Calculated properties

Q: What does LAK on r2SCAN geometries give for an H atom (neighbours Ga at 1.66 Å (which has 4 O), In at 1.99 Å (4 O); nearest O at 2.56 and 2.69 Å) at an O vacancy holding one H (charge +1; as H on metal; the missing O was bonded to 2 In and 1 Ga; nearest metals Ga at 1.8 Å, In at 2.1 Å, In at 2.6 Å, In at 3.2 Å and In at 3.7 Å) in amorphous 3:1:1 indium-gallium-zinc oxide (remark: such values missed their lab check, which had only other elements; a learned potential made the glass)?
A: The quadrupolar coupling C_Q(²H) is 0.057 MHz and the quadrupolar asymmetry is 0.54.

Q: What does LAK on r2SCAN geometries give for a Ga atom (bonded to 4 O; 3.63 Å from the defect) at an O vacancy with one H 2.3 Å away (charge -1; as H on metal; the missing O was bonded to 1 In, 1 Ga and 1 Zn; the metals nearest to the vacant site are Ga at 1.6 Å, In at 1.8 Å, Zn at 2.6 Å, Zn at 2.9 Å and Ga at 3.4 Å) in amorphous 2:1:1 indium-gallium-zinc oxide (remark: such values missed their lab check; a learned potential made the glass; metals trap two of the electrons, and in HSE06 such forms are almost never as stable as charge +1)?
A: The NQCC C_Q for Ga-71 is -10.6 MHz.

Q: What does HSE06-D3(BJ)//r2SCAN+rVV10 give for the etch step (*N)2(*NH)Si(OH) + HF(g) + H2O(g) → (*N)(*NH)SiF(OH) + *NH + H2O(g) (HF breaking the Si-N back bond (to *N), with H2O as the proton's relay) on β-Si3N4(0001) slab capped with 6.0 OH/nm² and 6.0 NH/nm² (computational cell spanning 1.50 nm² in the surface plane) (remark: r2SCAN+rVV10 missed its lab check on barriers; a higher saddle may lie on the way; the saddle covers only a later part of the step; the surface is metastable, as it has a lower form)?
A: The Ea (from the adsorbed state) is 1.42 eV, the energy of the transition state with respect to the infinitely separated reactants is 0.25 eV and the ΔE_overall (maximum of later-state minus earlier-state energy, incl. desorption) is 1.42 eV.

Task: estimate the rev-vdW-DF2 result for solid Ca(C9H23N3)(C2H12B2N)2 (C9H23N3 has SMILES CN(C)CCN(C)CCN(C)C, C2H12B2N has SMILES [BH3-][N+]([BH3-])(C)C) (molecular crystal, sp. gr. P21/c, Z(primitive) = 4, assumed isotypic with the Ba analogue).
Answer: density 1.002 g/cm³ and unique-axis cell parameter 17.919 Å

Task: estimate the r2SCAN+rVV10 result for a short-circuited metal-insulator-metal stack of Rh(110), monoclinic P21/c ZrO2(001) and Rh(110) (8 cation planes thick, polar-phase lattice imposed, twofold axis a aligned with the polar phase's long axis, fcc rhodium strained to the film, atomically sharp single-domain model) (remark: not checked against measurements).
Answer: abs(Ez) in the film 0.0 MV/cm

Q: What does r2SCAN+rVV10 give for the reaction Me* → CH2* + H* (ligand's decomposition on a metal; following CH4 → Me* + H) on bare Ta(110) (1.23 nm² cell)?
A: The Bader charge on the reacting C atom in the transition state is -0.82 e and the Bader charge on the reacting H atom in the transition state is -0.25 e.

Q: What does r2SCAN+rVV10 give for an antipolar Pbca Hf0.5Zr0.5O2 (001) slab in vacuum (6 cation layers) (indexed on the 10.0 × 5.2 × 5.1 Å cell, Hf and Zr in alternate planes, clean, 2 La-for-Hf substitution and 1 O vacancy per surface cell of 53 Å², dopants in the middle layers) (remark: not checked against measurements; the doped film is only metastable)?
A: The effective coordination number averaged over La sites is 7.6, the average nearest-neighbor bond length of La is 2.460 Å, the mean net atomic charge of La from Bader analysis is 2.15 e, the d_min(La–La) is 4.85 Å, the shortest La–vacancy distance d(La–V_O) is 1.79 Å and the mean Δ(bond vector) far from dopants is 0.08 Å.

Q: What does DFT (LDA) give for polar orthorhombic (Pca21) Hf0.5Zr0.5O2 with Se on 1.56% of the anion sites (σ = 0, Hf16Zr16O63Se SQS (one configuration), monodomain, direction 1 = longest axis, direction 3 = +P defined from the fluorite structure) (remark: not checked against measurements)?
A: The elastic stiffness constant C11 is 406 GPa, the elastic stiffness constant C22 is 392 GPa, the elastic stiffness constant C33 is 375 GPa, the elastic stiffness constant C23 is 136 GPa, the elastic stiffness constant C13 is 130 GPa and the elastic stiffness constant C12 is 167 GPa.

Task: estimate the DLPNO-CCSD(T)/CBS//B3LYP-D4 plus ωB97M-V/SMD solvation result for B–O bond scission by F⁻(aq) in the B(OH)2–OSi(OH)3 cluster model of borosilicate glass (1 M etchant, no further explicit water, associative path) (remark: this method missed its lab check; with so few waters the barrier may be far off).
Answer: maximum Gibbs energy rise from the reactants or any minimum to a later transition state at 25 °C 83.0 kJ mol⁻¹ and log10 of the per-bond transition state theory rate in s⁻¹ at 25 °C in 1 M etchant -1.8

Q: What does HSE06 on r2SCAN geometries give for an O atom (neighbours Zn at 1.90 Å (which has 4 O), In at 2.00 Å (3 O), In at 2.07 Å (5 O); 3.54 Å from the defect) at an O vacancy holding one H (charge 0; as H on metal; the missing O was bonded to 1 In and 3 Zn; nearest metals Zn at 1.9 Å, Zn at 2.1 Å, Zn at 2.3 Å, In at 2.5 Å and Ga at 3.7 Å) in a-InGaZnO4 (cooling rate 270 K/ps) (remark: not checked against measurements; a learned potential made the glass; the structure isn't a minimum in HSE06; this form is never the stable one in HSE06)?
A: The A_iso(¹⁷O) is -53.3 MHz, the oxygen-17 principal hyperfine parameter A of smallest magnitude is -41.2 MHz, the intermediate-magnitude principal component of the oxygen-17 hyperfine interaction is -42.3 MHz and the ¹⁷O hyperfine tensor eigenvalue of greatest magnitude is -76.3 MHz.

Q: What does PW6B95-D3(BJ)//ωB97X-D3(BJ) give for the gas-phase abstraction Ru(EtCp)(dmpd) + F → Ru(cyclo[C(CHCH3)CHCHCHCH])(dmpd) + HF (dmpd: 2,4-dimethylpentadienyl) (remark: the same calculation in ωB97M-V missed its lab check on activation energies)?
A: The Δ‡H at 298 K (doublet PES, referenced to separated reactants) is -140.3 kJ mol⁻¹.

Q: What does ωB97M-V/SMD//B3LYP-D4 give for the second transition state in the aqueous cleavage of the Ge-Si bond of GeH(SiH3)(OH)-SiH3 (a cluster model of SiGe) by water (helped by NH3) (3 further explicit waters, etchant at 1 mol/L, associative path; at this point: Ge-Si breaks)?
A: The Ge-Si Wiberg bond order (bond to the leaving group) is 0.13, the intrinsic atomic orbital partial charge on the central germanium atom is 0.94 e and the leaving Si atom charge (IAO) is -0.28 e.

Task: estimate the RPBE on r2SCAN geometries result for vacancy-assisted vanadium migration in niobium trialuminide (No. 139) (replacing aluminum, with an aluminum-site vacancy as its partner) (remark: not checked against measurements).
Answer: binding energy of the solute–vacancy pair (positive values mean binding) 0.32 eV

Task: estimate the rev-vdW-DF2 result for the reaction Co(acac)3(g) + 4 SiH3Cl(g) → CoSi2(s) + 3 CH3CCH(g) + 2 SiCl2(g) + 6 CO(g) + 21/2 H2(g) (acac: acetylacetonate) (remark: this method missed its lab check, putting depositions too far uphill).
Answer: reaction energy without zero-point or thermal corrections 15.88 eV, Gibbs free energy of reaction at 200 °C and 1 bar partial pressure of each gas 2.61 eV, Gibbs free energy of reaction at 300 °C and 1 bar partial pressure of each gas 0.25 eV and Gibbs free energy of reaction at 400 °C and 1 bar partial pressure of each gas -2.11 eV

Q: What does HSE06 + a hydrogenic model with r2SCAN's band mass give for Si on Ga's site in luzonite Ga3AlAs4 (P-43m) (an ordered alloy) (remark: this method missed its lab check)?
A: The (0/+) defect level above the top of the valence band is 1.67 eV and the (0/+) defect level below the bottom of the conduction band is 0.00 eV.

Task: estimate the HSE06 on r2SCAN geometries result for In-doped wurtzite CdS (P6₃mc) with 6.25% of the Cd sites replaced by In (1.2×10²¹ cm⁻³) (non-SOC calculation, ordered array of charge-neutral dopants, undoped r2SCAN+rVV10 cell parameters) (remark: not checked against measurements).
Answer: band-unfolding weight on the Fermi surface 69 %, In-projected weight of the band at EF 24 % and band weight on replaced host atom (undoped, at FS) 2.9 %

Task: estimate the PBEsol ΔSCF on r2SCAN+rVV10 geometries result for an F atom (bonded to Si of the surface; one of 2 alike) of reacted SF6 (split into F4S (with no bond to the surface) and 2 × F (on Si)) on NH2/H-terminated Si(100)-(2×1) (one of each per dimer, all NH2 on the same side of the dimer row) (adsorption density 0.85 nm⁻²) (remark: not checked against measurements; other products may be lower).
Answer: F 1s XPS chemical shift referenced to the F atom bonded to S in the free SF6 molecule -4.98 eV

Q: What does LAK on r2SCAN geometries give for a Zn atom (with a share of the trapped electrons; neighbours O at 1.99, 2.06 and 2.12 Å; nearest metal Zn at 2.38 Å; 4.31 Å from the defect) at interstitial H (charge -1; as a hydroxyl; nearest metals Ga at 2.4 Å, Zn at 2.6 Å, Zn at 2.7 Å, Zn at 3.1 Å and Ga at 3.2 Å) in amorphous Ga-Zn oxide (Ga:Zn = 2:1) (remark: such values missed their lab check; a learned potential made the glass; metals trap two of the electrons)?
A: The ⁶⁷Zn quadrupolar coupling constant C_Q is -14.2 MHz and the quadrupolar asymmetry is 0.29.

Task: estimate the LAK on r2SCAN geometries result for an O atom (bonded to 1 In and 3 Ga; 3.99 Å from the defect) at an O vacancy (charge +2; the missing O was bonded to 2 In and 2 Ga; nearest metals Ga at 2.2 Å, In at 2.4 Å, In at 2.5 Å, Ga at 3.0 Å and Ga at 3.3 Å) in amorphous 2:3:1 indium-gallium-zinc oxide (remark: such values missed their lab check; a learned potential made the glass).
Answer: C_Q (e²qQ/h) of ¹⁷O 2.82 MHz

Task: estimate the hybrid DFT (HSE06) result for the Zr–Hf complex (Zr_Al–Hf_Al) in alpha-alumina (charge -1, spin 1/2, about C1 symmetry, nucleus: Al with 6 O at 1.82 to 1.99 Å, 3.23 Å from the atom with the most spin) (remark: the isotropic part lacks core polarization).
Answer: ²⁷Al Fermi contact coupling A_iso 18.4 MHz and axial part b of the aluminum-27 hyperfine interaction (A∥ = A_iso + 2b) 0.43 MHz

Q: What does optB88-vdW//rev-vdW-DF2 give for the reaction Ti(CH3CH(CH3)O)4* → TiO(CH3CH(CH3)O)3* + CH3CHCH3* on N/Ti-terminated TiN(100) (remark: this method puts whole depositions too far uphill)?
A: The ΔE_rxn (species adsorbed separately) is -0.32 eV.

Q: What does rev-vdW-DF2 give for the band of the Si-O stretch of OH bonded to Si (mixed with the bend of OH bonded to Si; motion of the slab's own bonds; the lower in wavenumber of 2 such; one mode per cell) at the reacting site after the step O-H* + HfCl4 → O-HfCl3* + HCl on hydroxylated α-quartz SiO2(0001) with 9.7 geminal Si–OH per nm² (cell covering 1.4 square nanometres) (remark: not checked against measurements; the product may have lower forms; less sure, as it couples to atoms that were held)?
A: The per-cell infrared absorption intensity for light polarized normal to the surface is 10 km/mol.

Q: What does rev-vdW-DF2 give for NO on clean Al(111) (coverage 0.91 per nm², reacted: split into N (on Al) and O (on Al), 1 N-O bond opened) (remark: the same calculation in r2SCAN+rVV10 missed its lab check; other products may be lower)?
A: The energy of reactive adsorption from the gas phase, negative for exothermic adsorption is -7.11 eV.

Q: What does DD-PBE0 on HSE06 geometries give for the Ti–O complex (Ti_Al–O_N) in wurtzite aluminum nitride (No. 186) (charge 0, spin 1, about Cs symmetry, nucleus: Al with 4 N at 1.85 to 1.92 Å, 2.98 Å from the atom with the most spin, mean of 2 alike) (remark: the isotropic part lacks core polarization)?
A: The ²⁷Al Fermi contact coupling A_iso is 6.78 MHz and the axial part b of the aluminum-27 hyperfine interaction (A∥ = A_iso + 2b) is 0.44 MHz.